{"formula": "AlB2-type YB₂", "case": "Rh on the Y site (RhY), 1 in every 8 substituted", "xc": "DFT-LDA", "remark": "doubtful: it includes the strain energy of another functional's geometry", "substitutional energy [eV]": 1.32}
{"formula": "V2CrMn", "sg": "P4/mmm", "xc": "HSE12", "N(E) within ~0.4 eV of EF [states/eV per atom]": 0.453}
{"formula": "Sn₂V", "case": "thin film exposing the (0001) face, ~7 Å thick, outermost Sn replaced by Ge", "xc": "WC", "N(E) within ~0.2 eV of EF [states/eV per atom]": 1.064, "spin polarisation in the vicinity of the Fermi level [%]": 36.87, "largest local spin magnetic moment μ_spin [μ_B]": 2.611}
{"formula": "LaCaSe₂", "sg": "I4₁/amd, no. 141", "case": "(001) face, film 14.8 angstroms in thickness", "xc": "DFT (r2SCAN)", "work function [eV]": 2.18}
{"formula": "FeMnGe", "sg": "P31m, no. 157", "case": "Al on the Ge site (AlGe) (next to 6 Fe and 3 Mn), 1 in every 9 substituted", "xc": "BEEF-vdW", "N(E) within ~0.4 eV of EF [states/eV per atom]": 0.765, "spin polarisation in the vicinity of the Fermi level [%]": -38.02, "net spin magnetization integrated over the cell [μ_B]": 43.99, "largest local spin magnetic moment μ_spin [μ_B]": 3.116}
{"formula": "CoIrTa", "sg": "P6₃/mmc, no. 194", "case": "(101̄0) face, film 11.0 angstroms in thickness", "xc": "DFT (PBEsol)", "work function [eV]": 3.87}
{"formula": "ZnKP", "sg": "P6̄m2, no. 187", "case": "(112̄0) face, film 10.1 angstroms in thickness", "xc": "hybrid DFT (HSE06)", "ionisation energy [eV]": 3.90}
{"formula": "Ta₅Ti₂", "sg": "I4/mmm, no. 139", "case": "neutral vacant Ta site (VTa) (next to 13 Ta and 1 Ti), 35-atom simulation cell", "xc": "hybrid DFT (HSE06)", "N(E) within ~0.4 eV of EF [states/eV per atom]": 1.032}
{"formula": "SnZrS₄", "sg": "Pmc2₁, no. 26", "case": "ultrathin sheet, 2 monolayers", "xc": "HISS", "ionisation energy [eV]": 7.71}
{"formula": "Li₃BrI₂", "sg": "Imm2, no. 44", "xc": "optB86b-vdW", "remark": "doubtful: it includes the strain energy of another functional's geometry", "ΔHf [eV/atom]": -1.59}
{"formula": "Cu5Si", "sg": "Cm", "case": "neutral Cu vacancy (site 1 of 5), 36-atom cell, Cu-rich", "xc": "SevenNet-l3i5 (machine-learned potential)", "defect formation enthalpy ΔHf [eV]": 0.69}
{"formula": "Ti3TaGa2C2", "sg": "P3m1", "case": "(11-20) surface, 4.6 Å film", "xc": "DFT (r2SCAN)", "E_surf [J m-2]": 2.58}
{"formula": "Pt₈Sr₂SbP₁₁", "sg": "P1, no. 1", "xc": "DFT (PBEsol)", "excess enthalpy over a mechanical mixture of C2/c SrPt₄Sb₆ and C2/c SrPt₄P₆ [meV atom⁻¹]": 38.69}
{"formula": "Sc₄SiS₃", "sg": "I4/mmm, no. 139", "case": "Te on the S site (TeS) (site 1 of 2), 1 in every 12 substituted", "xc": "DFT (r2SCAN)", "cell parameter a [Å]": 5.320, "lattice parameter c [Å]": 10.70, "doped-site bond distance d_avg, averaged over the 6 nearest neighbours [Å]": 2.814, "atomic volume change ΔΩ/Ω0 [%]": 2.668}
{"formula": "Zn₂Mg₃STe₄", "sg": "Cm, no. 8", "xc": "DFT-LDA", "theoretical E_gap [eV]": 0.60}
{"formula": "Eu₂H₃Br", "sg": "P3̄m1, no. 164", "xc": "r2SCAN-L", "net spin moment [μB/atom]": 2.33}